DFT results

amorphous 2:3:1 indium-gallium-zinc oxide, hydroxyl's O at interstitial H (charge +1) | LAK with a full core hole on r2SCAN geometries (remark: such values missed their lab check; a learned potential made the glass; some sites aren't minima in HSE06; some sites include a lasting rearrangement of the glass) | centroid of the O K-edge absorption (over 528 to 548 eV, with 1 eV broadening, calibrated to ZnO's measured peak, mean over the 3 sites where it's bonded to 1 In and 2 Ga): 539.97 eV | centroid of the O K-edge absorption (over 528 to 548 eV, with 1 eV broadening, calibrated to ZnO's measured peak, mean over the 4 sites where it's bonded to 1 In, 1 Ga and 1 Zn): 539.40 eV | shift of the onset of the O K-edge absorption (relative to the same atom without the defect, mean over 34 sites): 2.01 eV | shift of the onset of the O K-edge absorption (relative to the same atom without the defect, lowest of 34 sites): 1.31 eV | shift of the onset of the O K-edge absorption (relative to the same atom without the defect, highest of 34 sites): 2.67 eV | scatter (1σ) of the shift of the onset of the O K-edge absorption (over 34 sites): 0.37 eV
amorphous Ga-Zn-O with Ga:Zn = 1:2, O atom (of those within 4 Å) whose 1s level changes most at an O vacancy (charge 0) | LAK with a full core hole on r2SCAN geometries (remark: such values missed their lab check; a learned potential made the glass; some sites include a lasting rearrangement of the glass) | centroid of the O K-edge absorption (over 528 to 548 eV, with 1 eV broadening, calibrated to ZnO's measured peak, mean over the 6 sites where it's bonded to 2 Ga and 1 Zn): 538.63 eV | centroid of the O K-edge absorption (over 528 to 548 eV, with 1 eV broadening, calibrated to ZnO's measured peak, mean over the 5 sites where it's bonded to 1 Ga and 2 Zn): 538.56 eV | centroid of the O K-edge absorption (over 528 to 548 eV, with 1 eV broadening, calibrated to ZnO's measured peak, mean over the 5 sites where it's bonded to 1 Ga and 3 Zn): 538.66 eV | centroid of the O K-edge absorption (over 528 to 548 eV, with 1 eV broadening, calibrated to ZnO's measured peak, mean over the 8 sites where it's bonded to 4 Zn): 538.60 eV | shift of the onset of the O K-edge absorption (relative to the same atom without the defect, mean over 28 sites): -0.30 eV | shift of the onset of the O K-edge absorption (relative to the same atom without the defect, lowest of 28 sites): -1.06 eV